Calculated properties

[r2SCAN shifted to the HSE06 gap] Ta3O7F (Cmmm): refractive index at 589 nm (along a) = 2.08, refractive index at 589 nm (along b) = 2.08, refractive index at 589 nm (along c) = 2.47
[r2SCAN+rVV10] Cs4FeSbCl12 (P4/mmm, #123), Sb-121 Moessbauer spectrometry: isomer shift against InSb (Sb) = 4.50 mm/s, quadrupole coupling (Sb) = 0.30 mm/s, field gradient Vzz (Sb) = -0.68 ×10²¹ V/m², field gradient's asymmetry (Sb) = 0.00
[r²SCAN] Co5Pt (P4/mmm, #123): interband ε2 (0.5 eV) = 69, interband ε2 (0.75 eV) = 52, interband ε2 (1 eV) = 44, interband ε2 (1.25 eV) = 33, interband ε2 (1.5 eV) = 25, interband ε2 (2 eV) = 20
[r²SCAN] CaNiCu (Cm, #8): mean Bader charge (Ca) = 1.33 e, mean Bader charge (Ni) = -0.72 e, mean Bader charge (Cu) = -0.62 e
[r²SCAN] Pr6Fe13Ge (I4/mcm, #140): volume = 19.2 Å³ per atom
[r²SCAN] ZnB9N (R-3m, #166): gap slope with pressure = 6.8 meV/GPa, calculated gap slope with log volume = -1.48 eV, calculated least direct gap slope with log volume = -3.45 eV, hydrostatic bulk modulus = 217 GPa
[r²SCAN] YScPdZn (P4mm): interband ε2 (0.5 eV) = 61, interband ε2 (0.75 eV) = 38, interband ε2 (1 eV) = 33, interband ε2 (1.25 eV) = 22, interband ε2 (1.5 eV) = 16, interband ε2 (2 eV) = 9.4
[r²SCAN] SrCuIn2 (Cmcm, #63): calculated band gap = 0.00 eV
[r²SCAN] EuHfO3Cl (C2/m, #12): mean electron mass = 7.80 electron masses
[r²SCAN] MnCu2Zn8 (P-1, #2): resistivity times mean free path along worst axis = 18.0 ×10⁻¹⁶ Ω m²
[r2SCAN shifted to the HSE06 gap with spin–orbit coupling] Bi2(SO4)3 (bismuth(III) sulfate) (R-3, #148): refractive index at 589 nm (across c) = 1.77, refractive index at 589 nm (along c) = 1.75
[r2SCAN+U] TlMnCl3 (thallium manganese chloride) (Pnma, #62): mean Bader charge (Tl) = 0.79 e, mean Bader charge (Mn) = 1.47 e, mean Bader charge (Cl) = -0.75 e